Calculated properties

Crystal  Space group  Method  Bulk modulus K [GPa]
AlSi5B23  Cm  r2SCAN+rVV10  169